Relaxed structures from a DFT study of Si on Ge's site next to a vacancy of Ge in GeO2 (P42/mnm)

They can include metastable forms, forms that only their symmetry keeps from distorting, and reference structures, such as a clean host or a free molecule. Many lattices were held, and may come from another functional. Learned potentials proposed many of the starting structures, and made any amorphous part.

A supercell with the defect (26 Ge, 56 O and 1 Si atoms, charge -2, net moment 2 μB), relaxed in r2SCAN:
83
Lattice="-4.4116 0 8.6103 -8.8233 -4.4116 0 4.4116 -8.8233 -2.8701" pbc="T T T"
O -5.262 -12.375 -1.424
Ge -2.206 -11.04 -1.437
O -3.582 -9.675 -1.436
O 0.851 -9.692 -1.425
O -0.853 -7.981 -1.411
Ge -2.183 -6.639 -1.439
Ge 2.209 -6.63 -1.409
O 0.852 -5.281 -1.42
O -7.442 -7.439 -0.09
O -5.734 -5.81 -0.07
O -5.77 -10.17 0.024
O -1.368 -10.186 -0.002
Ge -4.426 -8.818 0.004
O -3.092 -7.464 -0.021
O 1.348 -7.471 0.025
O -1.358 -5.742 -0.008
Ge -4.396 -4.43 -0.013
Ge -0.005 -4.411 -0.013
O -3.045 -3.07 -0.016
O -1.342 -1.357 -0.015
Ge 0.023 -8.863 0.127
O -5.265 -12.411 1.43
O -3.565 -9.666 1.427
O -5.274 -7.939 1.426
O -0.885 -7.927 1.39
Ge -2.182 -6.657 1.434
Ge -6.613 -6.582 1.403
O -7.961 -5.257 1.403
O -3.556 -5.298 1.421
O 0.871 -5.228 1.424
O -5.258 -3.576 1.427
O -0.831 -3.534 1.411
Ge -2.21 -2.197 1.424
Ge -6.634 -11.061 1.487
O -7.465 -7.463 2.847
O -3.018 -3.122 2.843
O -7.42 -11.851 2.896
O -1.384 -10.214 2.856
O -5.722 -10.117 2.874
Ge -4.401 -8.808 2.878
O -3.072 -7.463 2.876
O -5.761 -5.748 2.86
O -1.362 -5.737 2.865
Ge -8.821 -4.429 2.854
Ge -4.374 -4.429 2.869
Ge -0.012 -4.404 2.868
O -7.464 -3.078 2.877
O -1.315 -1.376 2.85
Ge -6.63 -11.031 4.277
O -3.565 -9.666 4.326
O -7.981 -9.648 4.312
O -9.683 -7.931 4.306
O -5.262 -7.946 4.317
Ge -2.131 -6.679 4.322
Ge -6.612 -6.618 4.298
O -7.985 -5.304 4.305
O -3.531 -5.286 4.313
O -5.232 -3.565 4.302
Ge -6.607 -2.201 4.329
Ge -2.261 -2.168 4.318
O -3.516 -0.923 4.262
O -0.868 -7.946 4.354
O -7.459 -11.897 5.733
O -5.78 -10.168 5.739
Ge -8.848 -8.806 5.739
Ge -0.033 -8.786 5.655
O -7.473 -7.479 5.74
O -5.754 -5.76 5.734
Ge -8.842 -4.431 5.748
Ge -4.369 -4.402 5.737
O -7.513 -3.109 5.731
Ge -4.415 -8.817 5.776
O -3.081 -7.459 5.774
O -10.201 -5.787 5.834
O -1.372 -5.721 5.774
O -2.989 -3.082 5.817
Ge -6.615 -2.183 7.137
O -9.711 -7.926 7.182
Si -10.967 -6.649 7.162
O -7.95 -5.285 7.168
O -9.655 -3.552 7.191
O -5.269 -3.57 7.161
O -3.5 -1.092 7.313

A supercell with the defect (26 Ge, 56 O and 1 Si atoms, charge -2, net moment 2 μB), relaxed in HSE06:
83
Lattice="-4.4116 0 8.6103 -8.8233 -4.4116 0 4.4116 -8.8233 -2.8701" pbc="T T T"
O 0.863 -9.709 -1.456
O -5.265 -12.372 -1.409
Ge -2.211 -11.033 -1.432
O -3.59 -9.669 -1.429
O -0.843 -8 -1.409
Ge -2.184 -6.651 -1.431
Ge 2.201 -6.629 -1.403
O 0.847 -5.287 -1.413
O -7.439 -7.436 -0.084
O -5.738 -5.808 -0.063
O -5.782 -10.176 0.03
O -1.37 -10.177 0.002
Ge -4.435 -8.824 0.011
O -3.085 -7.467 -0.003
O 1.344 -7.478 0.025
O -1.342 -5.788 0.019
Ge -4.408 -4.411 -0.017
Ge 0.011 -4.412 -0.007
O -3.035 -3.073 -0.018
O -1.334 -1.366 -0.015
Ge 0.08 -8.931 0.062
O -0.823 -7.834 1.325
O -5.262 -12.424 1.43
O -3.577 -9.666 1.42
O -5.269 -7.934 1.43
Ge -6.617 -6.581 1.405
O -3.582 -5.278 1.426
O -7.965 -5.25 1.409
O 0.866 -5.232 1.43
O -5.257 -3.567 1.431
O -0.827 -3.55 1.413
Ge -2.19 -2.215 1.417
Ge -6.631 -11.07 1.496
Ge -2.263 -6.594 1.45
O -7.464 -7.461 2.85
O -3.017 -3.122 2.841
O -1.316 -1.385 2.846
O -7.399 -11.838 2.901
O -1.431 -10.216 2.852
O -5.719 -10.114 2.877
Ge -4.403 -8.82 2.875
O -3.049 -7.479 2.869
O -5.767 -5.746 2.862
O -1.378 -5.735 2.867
Ge -8.82 -4.434 2.862
Ge -4.39 -4.413 2.885
Ge -0.009 -4.409 2.873
O -7.457 -3.072 2.884
O -3.522 -0.934 4.241
Ge -6.634 -11.031 4.278
O -3.574 -9.662 4.33
O -7.991 -9.648 4.317
O -9.681 -7.933 4.31
O -5.258 -7.94 4.311
Ge -2.124 -6.681 4.334
Ge -6.614 -6.618 4.302
O -7.988 -5.31 4.31
O -3.542 -5.287 4.316
O -5.231 -3.571 4.311
Ge -6.609 -2.204 4.344
Ge -2.266 -2.165 4.321
O -0.867 -7.924 4.384
O -7.456 -11.893 5.743
O -5.788 -10.167 5.739
Ge -8.853 -8.807 5.742
Ge -0.051 -8.763 5.675
O -7.468 -7.484 5.747
O -5.758 -5.774 5.746
Ge -4.37 -4.405 5.747
O -7.521 -3.124 5.736
Ge -4.419 -8.814 5.757
O -3.083 -7.456 5.78
O -10.206 -5.789 5.839
O -1.383 -5.713 5.786
Ge -8.839 -4.434 5.754
O -2.989 -3.082 5.822
Ge -6.604 -2.179 7.125
O -9.705 -7.928 7.189
Si -10.957 -6.661 7.17
O -7.952 -5.291 7.183
O -9.656 -3.556 7.195
O -5.266 -3.592 7.175
O -3.503 -1.087 7.32

A supercell with the defect (26 Ge, 56 O and 1 Si atoms, charge -2, net moment 2 μB), relaxed in PBEsol:
83
Lattice="-4.4116 0 8.6103 -8.8233 -4.4116 0 4.4116 -8.8233 -2.8701" pbc="T T T"
O -5.243 -12.386 -1.452
Ge -2.212 -11.036 -1.432
O -3.588 -9.674 -1.431
O 0.844 -9.693 -1.415
O -0.849 -7.974 -1.407
Ge 2.23 -6.651 -1.412
Ge -2.183 -6.631 -1.434
O 0.852 -5.301 -1.424
O -7.418 -7.492 -0.061
O -5.738 -5.813 -0.056
O -5.77 -10.175 0.025
O -1.366 -10.184 0.005
Ge -4.438 -8.805 0.001
O -3.093 -7.461 -0.021
O 1.36 -7.484 0.026
O -1.363 -5.729 -0.008
Ge -4.401 -4.436 -0.006
Ge 0.015 -4.41 -0.008
O -3.045 -3.073 -0.011
O -1.345 -1.357 -0.022
Ge 0.005 -8.842 0.139
O -5.265 -12.407 1.43
O -3.572 -9.67 1.427
O -5.264 -7.941 1.442
O -0.88 -7.929 1.413
Ge -2.162 -6.671 1.431
Ge -6.619 -6.602 1.408
O -7.958 -5.275 1.407
O -3.556 -5.301 1.428
O 0.861 -5.25 1.436
O -5.258 -3.571 1.43
O -0.828 -3.533 1.42
Ge -2.213 -2.193 1.427
Ge -6.632 -11.058 1.481
Ge -8.821 -4.424 2.837
O -7.436 -11.852 2.893
O -1.382 -10.217 2.868
O -5.731 -10.125 2.878
Ge -4.395 -8.813 2.883
O -7.462 -7.479 2.859
O -3.071 -7.461 2.882
O -5.766 -5.752 2.864
O -1.369 -5.734 2.873
Ge -4.38 -4.431 2.871
Ge -0.013 -4.407 2.875
O -7.46 -3.078 2.88
O -3.021 -3.115 2.854
O -1.323 -1.371 2.855
Ge -6.631 -11.033 4.284
O -7.987 -9.652 4.321
O -3.572 -9.678 4.33
O -9.689 -7.931 4.311
O -5.257 -7.948 4.323
O -0.865 -7.949 4.324
Ge -2.142 -6.673 4.323
Ge -6.615 -6.618 4.301
O -7.992 -5.305 4.299
O -3.533 -5.287 4.318
O -5.231 -3.564 4.305
Ge -6.606 -2.195 4.335
Ge -2.255 -2.167 4.327
O -3.518 -0.908 4.292
O -7.46 -11.891 5.732
O -5.785 -10.164 5.745
O -7.469 -7.479 5.744
O -5.761 -5.756 5.735
Ge -8.847 -4.437 5.744
Ge -4.374 -4.407 5.744
O -7.507 -3.113 5.732
Ge -8.857 -8.793 5.752
Ge -4.416 -8.823 5.782
O -3.074 -7.472 5.769
O -10.187 -5.801 5.828
O -1.372 -5.726 5.77
O -3.007 -3.071 5.826
Ge -6.612 -2.194 7.141
O -9.725 -7.918 7.184
Si -11.044 -6.595 7.188
O -7.955 -5.283 7.169
O -5.263 -3.574 7.17
O -9.654 -3.549 7.19
O -3.452 -0.998 7.241
Ge -4.38 -0.029 8.464

A supercell with the defect (26 Ge, 56 O and 1 Si atoms, charge -2, net moment 2 μB), relaxed in RPBE:
83
Lattice="-4.4116 0 8.6103 -8.8233 -4.4116 0 4.4116 -8.8233 -2.8701" pbc="T T T"
O -5.245 -12.383 -1.457
Ge -2.213 -11.037 -1.433
O -3.586 -9.679 -1.431
O 0.847 -9.698 -1.411
O -0.851 -7.974 -1.401
Ge 2.23 -6.652 -1.413
Ge -2.181 -6.633 -1.433
O 0.853 -5.306 -1.423
O -7.423 -7.487 -0.069
O -5.74 -5.808 -0.064
O -5.769 -10.177 0.027
O -1.362 -10.179 0.005
Ge -4.44 -8.809 0.002
O -3.094 -7.466 -0.019
O 1.354 -7.489 0.026
O -1.357 -5.733 -0.004
Ge -4.399 -4.433 -0.008
Ge 0.016 -4.409 -0.008
O -3.045 -3.073 -0.011
O -1.339 -1.352 -0.023
Ge 0.008 -8.848 0.148
O -5.267 -12.406 1.43
O -3.568 -9.672 1.43
O -5.271 -7.941 1.441
O -0.88 -7.936 1.436
Ge -2.166 -6.672 1.434
Ge -6.62 -6.6 1.405
O -7.955 -5.275 1.4
O -3.555 -5.303 1.426
O 0.864 -5.253 1.436
O -5.261 -3.568 1.429
O -0.828 -3.528 1.418
Ge -2.212 -2.193 1.428
Ge -6.638 -11.068 1.484
Ge -8.82 -4.423 2.833
O -7.456 -11.87 2.895
O -1.359 -10.199 2.869
O -5.735 -10.13 2.877
Ge -4.401 -8.815 2.884
O -7.465 -7.48 2.857
O -3.08 -7.462 2.882
O -5.764 -5.748 2.863
O -1.369 -5.729 2.872
Ge -4.379 -4.431 2.871
Ge -0.014 -4.406 2.875
O -7.461 -3.078 2.881
O -3.023 -3.115 2.857
O -1.321 -1.365 2.856
Ge -6.636 -11.039 4.281
O -7.985 -9.657 4.319
O -3.57 -9.681 4.329
O -0.863 -7.958 4.298
O -9.689 -7.926 4.311
O -5.263 -7.949 4.324
Ge -2.14 -6.678 4.322
Ge -6.614 -6.618 4.301
O -7.987 -5.305 4.298
O -3.531 -5.29 4.318
O -5.23 -3.557 4.307
Ge -6.6 -2.188 4.337
Ge -2.256 -2.161 4.33
O -3.522 -0.904 4.316
O -7.464 -11.896 5.73
O -5.784 -10.164 5.744
O -7.471 -7.482 5.744
O -5.757 -5.754 5.735
Ge -8.842 -4.436 5.744
Ge -4.372 -4.407 5.744
O -7.502 -3.107 5.731
Ge -8.857 -8.793 5.751
Ge -4.418 -8.825 5.785
O -3.074 -7.478 5.768
O -10.181 -5.8 5.832
O -1.369 -5.727 5.768
O -3.004 -3.074 5.83
Ge -6.608 -2.187 7.14
O -9.729 -7.915 7.185
Si -11.036 -6.599 7.185
O -7.947 -5.281 7.169
O -5.266 -3.57 7.169
O -9.655 -3.544 7.187
O -3.449 -0.996 7.217
Ge -4.383 -0.025 8.455
